With r2SCAN-D4//ωB97X-D3(BJ), we obtain for the gas-phase dissociative ionization e⁻ + CuH(acac) → Cu(acac) + H⁺ + 2 e⁻ (acac: acetylacetonato) (remark: not checked against measurements) a thermochemical threshold at 0 K of 15.86 eV.
With r2SCAN-D4//ωB97X-D3(BJ), we obtain for the gas-phase dissociative electron attachment e⁻ + SiF(OMe)2 → SiF(OMe)⁻ + OCH3 (remark: not checked against measurements) a thermochemical threshold at 0 K of 2.72 eV.
Calculations on the gas-phase dissociative ionization e⁻ + InF2Cl → InFCl⁺ + F + 2 e⁻ with PBE0-D3(BJ)//ωB97X-D3(BJ) (remark: not checked against measurements) yield a thermochemical threshold at 0 K of 12.79 eV.
With ωB97M-V//ωB97X-D3(BJ), we obtain for the gas-phase dissociative ionization e⁻ + Hf(NMe2)2(OEt) → Hf(NMe2)(OEt) + NMe2⁺ + 2 e⁻ (remark: not checked against measurements; a ground state's spin is unsure; the ion is taken intact, though it has a lower isomer) a thermochemical threshold at 0 K of 12.45 eV.